{"compound": "β-lead(II) oxide", "measured": "density 9.641 g/cm³ (massicot (β), X-ray density), bulk modulus 22.7 GPa (massicot, single crystal, isothermal, single-crystal XRD compression)", "method": "r2SCAN+rVV10", "shear elastic modulus [GPa]": 14.8, "modulus of elasticity in tension [GPa]": 38.0, "transverse contraction ratio": 0.28, "calculated density [g/cm3]": 9.64, "modulus of hydrostatic compression [GPa]": 24.8, "universal anisotropy factor A_U": 7.5}
{"compound": "Sc4MgAgAl2", "space_group": "R-3m", "method": "DFT-r2SCAN", "Sc 3d electron count per atom (filled states)": 1.9, "centre of gravity of the occupied Sc 3d states with respect to the Fermi energy [eV]": -1.56, "Ag 4d electron count per atom (filled states)": 9.7, "centre of gravity of the occupied Ag 4d states with respect to the Fermi energy [eV]": -5.37, "Al 3p electron count per atom (filled states)": 3.0, "centre of gravity of the occupied Al 3p states with respect to the Fermi energy [eV]": -2.12}
{"compound": "C14H10Cl4Fe2N8", "space_group": "No. 14", "method": "r2SCAN+rVV10", "T_N [K]": 7.6, "mean-field ordering temperature [K]": 21, "Weiss temperature θ_W [K]": 17, "bandwidth of spin-wave excitations [meV]": 5.1, "maximum magnon velocity [km/s]": 0.41, "slowest spin-wave velocity v_sw [km/s]": 0.18}
{"compound": "DyIrF7", "space_group": "P21", "method": "DFT-r2SCAN", "Ir local moment (4f moments not included) [μB]": 0.50}
{"compound": "Cu2Li2NaO4", "space_group": "No. 12", "method": "DFT-HSE06", "calculated band gap [eV]": 1.68}
{"compound": "SrNi5P2", "space_group": "Immm", "method": "DFT-r2SCAN", "magnetization [T]": 0.045, "spin polarization at the Fermi level [%]": -13}
{"compound": "Bi2Ag2CaSr", "space_group": "No. 156", "method": "r2SCAN+rVV10", "bulk modulus divided by modulus of rigidity": 1.73, "longitudinal elastic wave velocity (v_l) [km/s]": 3.28, "transverse sound velocity [km/s]": 1.88, "mean acoustic wave velocity [km/s]": 2.08, "θ_D [K]": 206, "theoretical minimum κ_L [W m⁻¹ K⁻¹]": 0.43}
{"compound": "Pb2V2O11Se2", "space_group": "No. 2", "method": "DFT-r2SCAN", "electron effective mass m_n* (density of states) [m_0]": 9.1, "N_c at 300 K [cm^-3]": 6.9e+20, "spacing of the two lowest CBs [eV]": 0.01, "hole mass [m_0]": 3.1, "density of states effective mass of holes [m_0]": 4.7, "effective density of states in the valence band at 300 K [cm^-3]": 2.6e+20}